Computed values

compound; system; functional; remark; result
two-atom system of uncharged Pd and Pb in free space; lowest-lying state found, classical elastic scattering, repulsive part of the interaction, Pb initially at rest, vs. Pd lab kinetic energy; scalar-relativistic r2SCAN; not checked against measurements; "nuclear stopping cross section (at 151 eV) 390 eV Å²; nuclear stopping cross section (at 454 eV) 771 eV Å²; nuclear stopping cross section (at 1514 eV) 1480 eV Å²; nuclear stopping cross section (at 4541 eV) 2490 eV Å²"
vacancy of Li at the 180° domain wall on (11-20) in R3c LiNbO3; Y wall, q = -1, defect at rhombohedral fractional coordinates (0.25, 0.25, 0.25) of the non-polar parent, wall area per defect 82 Å²; PBEsol on r2SCAN+rVV10 geometries; "not checked against measurements; uncorrected for its images' field, which can attract the wall"; "binding energy to the wall (positive if they attract) 0.091 eV; size of its energy difference between the two domains 0.004 eV"
wz-AlN with a cation-site La concentration of 4.17%; stress-free, Al46La2N48 SQS supercell, one configuration, monodomain; DFT-LDA; not checked against measurements; "piezoelectric constant e33 1.71 C/m²; piezoelectric constant e31 -0.65 C/m²; piezoelectric constant e15 -0.47 C/m²; piezoelectric constant e31,f of a clamped film -1.21 C/m²"
an O vacancy near the interface of amorphous HfO2 on amorphous In3GaZn2O8; 2.8 Å into the amorphous In3GaZn2O8 from interface 2, total charge 0, reaction: the O vacancy + H2 → 2 H on its cations; HISS + transition-state theory with a kT/h prefactor; "one path at one site in one model; not checked against measurements"; "log10 of the zero-point-corrected forward rate per second (at 125 °C) 5.7; log10 of the zero-point-corrected forward rate per second (at 400 °C) 8.8; log10 of the zero-point-corrected reverse rate per second (at 125 °C) -1.6; log10 of the zero-point-corrected reverse rate per second (at 400 °C) 4.6"